First-principles data

| Formula | Method | Remark | log10 k_des (s⁻¹) at 200 °C | log10 k_des (s⁻¹) at 300 °C | log10 k_des (s⁻¹) at 400 °C |
|---|---|---|---|---|---|
| CH2CNH adsorbed on Si-terminated CoSi2(111) | detailed balance with unit sticking on optB88-vdW//rev-vdW-DF2 | the same calculation in rev-vdW-DF2 missed its lab check on binding energies | -3.0 | 0.8 | 3.4 |
| Al(CH3)2Br/γ-TiAl(110) (Al-terminated) | detailed balance with unit sticking on r2SCAN+rVV10//rev-vdW-DF2 | the same calculation in rev-vdW-DF2 missed its lab check on binding energies; the slab's lower magnetic state isn't used | 2.4 | 5.1 | 6.9 |
| CH3CH2I adsorbed on Co(0001) | detailed balance with unit sticking on r2SCAN+rVV10//rev-vdW-DF2 | the same calculation in rev-vdW-DF2 missed its lab check on binding energies | 3.9 | 5.9 | 7.4 |
| CH3C(CH2)CH3_ads on ruthenium (10-15) | detailed balance with unit sticking on optB88-vdW//rev-vdW-DF2 | the same calculation in rev-vdW-DF2 missed its lab check on binding energies | -1.6 | 1.6 | 3.8 |
| MoOBr2 adsorbed on Si-terminated hexagonal MoSi2(10-11) | detailed balance with unit sticking on r2SCAN+rVV10//rev-vdW-DF2 | the same calculation in rev-vdW-DF2 missed its lab check on binding energies | -27.7 | -19.6 | -13.9 |
| AlHBr2 adsorbed on Mo(110) | detailed balance with unit sticking on r2SCAN+rVV10//rev-vdW-DF2 | the same calculation in rev-vdW-DF2 missed its lab check on binding energies; some starts fell apart, so it may be short-lived | -16.7 | -10.9 | -6.9 |
| BF3_ads on tungsten (110) | detailed balance with unit sticking on optB88-vdW//rev-vdW-DF2 | the same calculation in rev-vdW-DF2 missed its lab check on binding energies | 9.9 | 11.0 | 11.7 |
| SiCl3OCH(CH3)2 adsorbed on Si-terminated C54-TiSi2(111) | detailed balance with unit sticking on optB88-vdW//rev-vdW-DF2 | the same calculation in rev-vdW-DF2 missed its lab check on binding energies | 10.2 | 11.3 | 12.2 |
| atomic chlorine adsorbed on copper (111) | detailed balance with unit sticking on optB88-vdW//rev-vdW-DF2 | the same calculation in rev-vdW-DF2 missed its lab check on binding energies | -21.0 | -14.8 | -10.5 |
| AlF3 adsorbed on the Al-terminated Al3Ta(110) surface | detailed balance with unit sticking on rev-vdW-DF2 | this method missed its lab check on binding energies | -8.0 | -3.7 | -0.7 |
| AlH(CH3)F on Al/Ir-terminated IrAl(110) | detailed balance with unit sticking on rev-vdW-DF2 | this method missed its lab check on binding energies; a bond is so stretched that an adsorbate may be little more than its pieces | -15.1 | -9.5 | -5.5 |
| SiH4 on Si/Ti-terminated Ti5Si3(0001) | detailed balance with unit sticking on rev-vdW-DF2 | this method missed its lab check on binding energies; the program warned about an electronic state | -8.9 | -4.5 | -1.4 |
| RhCl₃/Rh(211) adsorption system | detailed balance with unit sticking on r2SCAN+rVV10//rev-vdW-DF2 | the same calculation in rev-vdW-DF2 missed its lab check on binding energies; some starts fell apart, so it may be short-lived; the slab's lower magnetic state isn't used | -52.3 | -40.1 | -31.5 |
| cyclo[CH(SiI3)CHCHCHCH]* on Si-terminated NiSi2(111) | detailed balance with unit sticking on rev-vdW-DF2 | this method missed its lab check on binding energies | 2.6 | 5.6 | 7.7 |
| CH3Cl on the Sc/Si-terminated ScSi(010) surface (c < a < b setting) | detailed balance with unit sticking on rev-vdW-DF2 | this method missed its lab check on binding energies; the program warned about an electronic state | 8.8 | 9.8 | 10.4 |
| CH3NCH2 on Hf/N-terminated HfN(100) | detailed balance with unit sticking on rev-vdW-DF2 | this method missed its lab check on binding energies; the program warned about an electronic state | -3.6 | 0.0 | 2.5 |
| cyclo[CH(SiH3)CHCHCHCH] adsorbed on Si-terminated TiSi(210) (axes b < c < a) | detailed balance with unit sticking on r2SCAN+rVV10//rev-vdW-DF2 | the same calculation in rev-vdW-DF2 missed its lab check on binding energies | 0.1 | 3.3 | 5.5 |
| adsorbed Al(CH3)3 on Al-terminated θ-CuAl2(001) | detailed balance with unit sticking on r2SCAN+rVV10//rev-vdW-DF2 | the same calculation in rev-vdW-DF2 missed its lab check on binding energies | 5.8 | 7.7 | 9.1 |
| atomic I adsorbed on Ni/Si-terminated NiSi(111) | detailed balance with unit sticking on RPBE//rev-vdW-DF2 | the same calculation in rev-vdW-DF2 missed its lab check on binding energies | -10.4 | -6.2 | -3.2 |
| Al(N(CH3)2)2(EtCp) adsorbed on Al/Co-terminated CoAl(110) | detailed balance with unit sticking on r2SCAN+rVV10//rev-vdW-DF2 | the same calculation in rev-vdW-DF2 missed its lab check on binding energies; the slab's lower magnetic state isn't used | -19.9 | -12.6 | -7.6 |
| AlCl3 on Al/Sc-terminated Al3Sc(111) | detailed balance with unit sticking on optB88-vdW//rev-vdW-DF2 | the same calculation in rev-vdW-DF2 missed its lab check on binding energies | -3.0 | 0.2 | 2.5 |
| AlHF2_ads on iridium (111) | detailed balance with unit sticking on optB88-vdW//rev-vdW-DF2 | the same calculation in rev-vdW-DF2 missed its lab check on binding energies; a bond is so stretched that an adsorbate may be little more than its pieces | -9.5 | -5.0 | -1.9 |
| CH3NCCH2/IrSi(011), Si-terminated, axes b < a < c | detailed balance with unit sticking on r2SCAN+rVV10//rev-vdW-DF2 | the same calculation in rev-vdW-DF2 missed its lab check on binding energies | -12.9 | -7.3 | -3.5 |
| Al(CH3CH(CH2)CH3)3 adsorbed on Al-terminated Al3Ti(110) | detailed balance with unit sticking on r2SCAN+rVV10//rev-vdW-DF2 | the same calculation in rev-vdW-DF2 missed its lab check on binding energies | 7.6 | 9.6 | 10.9 |